formula	symmetry	case	method	remark	result
LiNbO3-type lithium tantalate	-	As_i	HSE	a lower state may be missing; this method missed its lab check	highest thermodynamically stable charge state 5 e; lowest stable charge state -3 e
α-stannous oxide	-	Ag_i	HSE	a lower state may be missing; this method missed its lab check	highest thermodynamically stable charge state 1 e; lowest stable charge state 0.00 e
monoclinic As2Se3 (arsenic selenide)	C2/m, No. 12	Zr_As, on the 4i site with 6 Se neighbours at a mean 2.68 Å	DD-RSH-CAM	this method missed its lab check	highest thermodynamically stable charge state 1 e; lowest stable charge state -1 e
bixbyite yttria	-	Al_i	HSE	a lower state may be missing; this method missed its lab check	highest thermodynamically stable charge state 3 e
cubic Sc2O3	Ia-3	interstitial C	DD-RSH-CAM	a further charge may be stable; a lower state may be missing; this method missed its lab check	highest thermodynamically stable charge state 4 e; lowest stable charge state 0.00 e
4H-SiC	P63mc	W on C's site, on the 2b site with 4 Si neighbours at a mean 1.88 Å	HSE	-	highest thermodynamically stable charge state 3 e; lowest stable charge state -1 e
orthorhombic Ta3N5 (tantalum(V) nitride)	Cmcm, No. 63	As_Ta, on the 8f site with 6 N neighbours at a mean 2.09 Å	r2SCAN with HSE06 band edges	a lower state may be missing; a charge may not be stable; a further charge may be stable	highest thermodynamically stable charge state 4 e
2H-tungsten diselenide	-	Ta_W	DD-RSH-CAM	this method missed its lab check	highest thermodynamically stable charge state 0.00 e; lowest stable charge state -1 e
rutile stannic oxide	-	Mo_Sn	DD-RSH-CAM	a further charge may be stable	highest thermodynamically stable charge state 2 e; lowest stable charge state 0.00 e
vacant Sn site in a free-standing single puckered layer of SnS	-	-	dielectric-dependent range-separated hybrid r2SCAN	-	q_max (stable charge states) 2 e; most negative stable charge state -2 e
2H-molybdenum ditelluride	P63/mmc, No. 194	Ge_Te	DD-RSH-CAM	a further charge may be stable	highest thermodynamically stable charge state 0.00 e
cubic MgO (magnesia)	Fm-3m, No. 225	Se_O	DD-RSH-CAM	a further charge may be stable; the carriers may be the host's own; a charge may not be stable	highest thermodynamically stable charge state 4 e
α-quartz GeO2	P3121	interstitial Mo	r2SCAN with HSE06 band edges	a lower state may be missing; the carriers may be the host's own; a charge may not be stable	highest thermodynamically stable charge state 6 e
ferroelectric orthorhombic zirconium dioxide	-	Cu_i	HSE	a lower state may be missing; the carriers may be the host's own; a further charge may be stable; this method missed its lab check	highest thermodynamically stable charge state 3 e; lowest stable charge state -1 e
tetragonal GeSi3	P-4m2, No. 115	Ga_Si, an ordered alloy, on the 2g site with 2 Si + 2 Ge neighbours at a mean 2.38 Å	DD-RSH-CAM	this method missed its lab check	highest thermodynamically stable charge state 0.00 e; lowest stable charge state -1 e
diamond-cubic germanium	Fd-3m, No. 227	Mg_i	HSE	a lower state may be missing; a further charge may be stable; this method missed its lab check	highest thermodynamically stable charge state 2 e; lowest stable charge state 0.00 e